otherwise clean GaSb(110) surface, reaction C2H5* → C2H5(g) (desorption of a radical) at a surface Ga atom, a neighbouring Sb bears nothing, 1.58 nm² cell by r2SCAN+rVV10 => C–Ga bond length before bond breaking 1.99 Å